* hcp Sn (space group P63/mmc), (11-20) surface, 6.7 Å film: rVV10 (remark: doubtful: it includes the strain energy of another functional's geometry) specific surface energy 0.4 J m⁻² [observed: Sn (phase not stated): mean surface energy = 0.685 J/m² (at high temperature, zero creep)]
* In4NAs3 (space group Amm2), neutral In-on-As antisite (site 1 of 2), 32-atom cell, from the pure elements: hybrid DFT (HSE06) (remark: doubtful: it includes the strain energy of another functional's geometry) formation energy E_f 1.9 eV
* Cr2Sn3Si (chromium tin silicide) (space group C2, monoclinic): DFT (r2SCAN) (remark: not the ground state; doubtful: it relaxed to a cell whose proportions differ from the given one's by over 8%) magnetic moment 1.1 μB/atom
* Tl2PtCl6 (space group Fm-3m), (111) surface, 11.2 Å film: HSE12s calculated electronic band gap 3.3 eV